formula; symmetry; case; method; result
WRuIrCo; No. 47; -1.5% uniaxial deformation along [100]; optB88-vdW; lowest Γ-point phonon frequency excluding acoustic modes (imaginary reported as negative) 83.95 cm-1
TiTaNbN3; No. 44; (010) biaxial strain, ε = +3.6%; rSCAN; computed band gap Eg 0.00 eV
Cs2PbGeI6; No. 123; pressurized to 1.5 GPa; PBE; "a 6.080 Å; c-axis lattice parameter 12.08 Å; density 4.859 g/cm^3; mean nearest-neighbour distance 3.232 Å"
GeBi2Se2Te2; No. 119; -; r2SCAN; "density 7.125 g/cm^3; mean nearest-neighbour distance 2.921 Å; a 6.050 Å; c-axis lattice parameter 11.51 Å; average nearest-neighbor distance at the 6-coordinate Bi site 3.034 Å"